Computed values

dolomite-type SrSnB₂O₆ (space group R-3), window: 50 180; HSE06 hybrid DFT; HSE06 frequency of the strongest IR mode between 50 and 180 cm⁻¹: 144 cm^-1; HSE06 infrared intensity of the strongest line in the 50–180 cm⁻¹ range: 203 km/mol per formula unit; HSE06 integrated infrared intensity per unit volume over the 50–180 cm⁻¹ region: 3.06 km/mol per Å³; intensity of the strongest IR band between 50 and 180 cm⁻¹ relative to the total intensity of the whole IR spectrum (HSE06): 3 %; highest zone-centre vibrational wavenumber from HSE06, excluding the LO shift: 1261 cm^-1